LuOF (R-3m): calculated and measured properties

### Lattice constant a
| source | value | notes |
|---|---|---|
| DFT-PBEsol | 3.716 Å | calculated |
| DFT-HSE06 | 3.734 Å | calculated |
| DFT-r2SCAN | 3.733 Å | calculated |
| expt. | 3.718 Å | rhombohedral, hexagonal axes |

### Lattice constant c
| source | value | notes |
|---|---|---|
| DFT-HSE06 | 18.68 Å | calculated |
| DFT-r2SCAN | 18.6 Å | calculated |
| DFT-PBEsol | 18.56 Å | calculated |
| expt. | 18.52 Å | rhombohedral, hexagonal axes |